Within r²SCAN+rVV10, C₁₂H₈CdCl₂N₂ [C2/c] is found to have a ΔE_f of -0.2 eV atom⁻¹. K₂Cu₂MgSe₄ [C2/m] was studied in r2SCAN, where its real part ε_1 of the complex permittivity for 633 nm light equals 2.9 and its imaginary permittivity ε″ at 633 nm equals 0.63.